Calculated properties

MgGeAs2 (No. 33), (010) face, 12.6 Å thick layer | SCAN | ionization energy: 5.42 eV
monoclinic HfO2, (001) face, 5.2 Å thick layer | PBEsol (remark: doubtful: the cells may differ in a second way, such as a distortion that only some of them made, so their differences needn't come from the stated change) | ionization energy: 7.18 eV
α-quartz SiO2 (P3221), (0001) surface, 5.4 Å film | PBEsol | ionization energy: 8.26 eV; vs expt.: SiO2 (amorphous): ionisation energy = 9.4 eV
WSeTe (No. 164), two-dimensional (2D) nanosheet, 3 layers thick | LDA (remark: doubtful) | ionization energy: 5.06 eV
HgAs2O6 (No. 162), (11-20) face, 5.0 Å thick layer | PBE | ionization energy: 7.29 eV
SnSb2Te4 (No. 166), two-dimensional (2D) nanosheet, 2 layers thick | HSE06 | ionization energy: 4.86 eV
titanium sulfide (TiS2) (No. 194), two-dimensional (2D) nanosheet, 4 layers thick | rev-vdW-DF2 | ionization energy: 6.43 eV
ordered InTe0.5Se0.5 (No. 31), two-dimensional (2D) nanosheet, 2 layers thick | r2SCAN+D3(BJ) | ionization energy: 5.55 eV
HfTiO4 (C2/m), (100) surface, 6.0 Å film | r2SCAN | ionization energy: 8.04 eV
Na2ThF6 (P-62m), (10-10) surface, 5.2 Å film | r2SCAN | ionization energy: 8.01 eV
HfSnS4 (C2/m), sheet, 1 layer | PBE+D3(BJ) | ionization energy: 6.53 eV
Ge6SiC (No. 156), (11-20) face, 7.7 Å thick layer | PBE | ionization energy: 4.37 eV
I-Cu2WS4, two-dimensional (2D) nanosheet, 2 layers thick | LDA | ionization energy: 5.87 eV
ordered Ga0.5Al0.5N (No. 26), (010) face, 5.4 Å thick layer | PBE0@PBE | ionization energy: 7.05 eV
NaSbSeTe (R3m), (11-20) surface, 6.3 Å film | PBE+D3(BJ) | ionization energy: 4.60 eV
alpha-PbF2 (Pnma), (010) surface, 7.8 Å film | HSE06 | ionization energy: 7.68 eV
ordered SnSe0.5Te0.5 (No. 166), (11-20) face, 4.3 Å thick layer | LDA | ionization energy: 5.04 eV
indium gallium aluminum arsenide (InGaAlAs3) (No. 44), (010) face, 8.2 Å thick layer | HSE06@PBE | ionization energy: 5.38 eV
tantalum oxide (Ta2O5) (No. 65), (010) face, 6.5 Å thick layer | PBE | ionization energy: 5.57 eV
SnBiSbTe4 (No. 160), two-dimensional (2D) nanosheet, 1 layer thick | rev-vdW-DF2 | ionization energy: 5.21 eV
MgCdSSe (P3m1), (11-20) surface, 8.3 Å film | PBE0@PBE | ionization energy: 7.04 eV
α-SnO (No. 129), two-dimensional (2D) nanosheet, 1 layer thick | vdW-DF | ionization energy: 5.05 eV; vs expt.: SnO (P4/nmm): ionisation energy = 4.65 eV (film, p-type, measured in air, photoelectron spectroscopy in air)
hafnium titanium sulfide (Hf2TiS6) (No. 12), two-dimensional (2D) nanosheet, 1 layer thick | HSE06 | ionization energy: 6.73 eV
thortveitite-type Mg2As2O7, (110) face, 15.5 Å thick layer | HSE06@PBE | ionization energy: 9.03 eV
GeSi2 (No. 12), (100) face, 11.7-Å-thick slab passivated with hydrogen | PBEsol | ionization energy: 4.53 eV
cubic LaOF (No. 216), (110) face, 10.2 Å thick layer | LDA | ionization energy: 5.02 eV
hafnium tin sulfide (HfSn3S8), two-dimensional (2D) nanosheet | PBE | ionization energy: 6.76 eV
lithium palladium oxide (Li2PdO2) (No. 71), (010) face, 3.8 Å thick layer | PBEsol | ionization energy: 3.86 eV
InGa2SbAs2 (P3m1), (11-20) surface, 8.6 Å film | r2SCAN | ionization energy: 5.06 eV
NaCl-type NaI, (110) face, 4.5 Å thick layer | HSEsol | ionization energy: 6.55 eV; vs expt.: NaI (Fm-3m): ionisation energy = 7.3 eV (photoemission threshold)
NaHFCl (R3m), (11-20) surface, 8.1 Å film | PBE | ionization energy: 7.23 eV
WMoSe3Te (No. 10), two-dimensional (2D) nanosheet, 1 layer thick | PBE+D3(BJ) (remark: doubtful) | ionization energy: 4.82 eV